formula & symmetry & case & theory & result & experiment \\
\hline
Ag2Ga2SSe3 & P3m1 & - & PBE+D3(BJ) & theoretical density 5.839 g/cm3; average nearest-neighbor distance 2.500 Å; lattice parameter a 3.626 Å; lattice constant c 15.59 Å; average of the 4 shortest interatomic distances from the Ag site 2.640 Å & - \\
Si$_3$Sn & Cm & - & DFT (PBEsol) & theoretical density 4.323 g/cm3; average nearest-neighbor distance 2.464 Å; lattice parameter a 7.807 Å; cell length b 5.190 Å; lattice constant c 3.880 Å; conventional unit cell angle β 97.42 deg & - \\
Ti$_3$Si$_3$S$_2$O$_2$ & C2 & - & DFT (PBE) & theoretical density 3.659 g/cm3; average nearest-neighbor distance 2.037 Å; lattice parameter a 9.503 Å; cell length b 6.395 Å; lattice constant c 5.397 Å; conventional unit cell angle β 116.3 deg & - \\
PbSi$_5$N$_8$ & I$\bar{4}$ & - & DFT (PBEsol) & theoretical density 5.098 g/cm3; average nearest-neighbor distance 1.760 Å; lattice parameter a 6.643 Å; lattice constant c 6.786 Å; average of the 4 shortest interatomic distances from the Pb site 2.053 Å & - \\
PbGeSTe & R3m & - & DFT (PBEsol) & theoretical density 7.019 g/cm3; average nearest-neighbor distance 2.846 Å; lattice parameter a 4.157 Å; lattice constant c 20.84 Å; average of the 3 shortest interatomic distances from the Pb site 2.834 Å & - \\
SbFeCTe & Pmn2$_1$ & - & DFT (PBEsol) & theoretical density 7.025 g/cm3; average nearest-neighbor distance 2.139 Å; lattice parameter a 3.504 Å; cell length b 7.522 Å; lattice constant c 5.690 Å; average of the 3 shortest interatomic distances from the Sb site 2.162 Å & - \\
BiSb & P4/mmm & relaxed from Pm & DFT (r2SCAN) & theoretical density 8.544 g/cm3; average nearest-neighbor distance 3.174 Å; lattice parameter a 4.501 Å; lattice constant c 3.174 Å; closest interatomic contact involving bismuth 3.174 Å & BiSb (R-3m): density 8.392 g/cm³ (284.15 K, specific gravity of Bi-Sb alloy) \\
IrVSi & P$\bar{6}$2m & - & DFT (PBE) & theoretical density 10.68 g/cm3; average nearest-neighbor distance 2.449 Å; lattice parameter a 6.238 Å; lattice constant c 3.755 Å; average of the 4 shortest interatomic distances from the Ir site 2.411 Å & - \\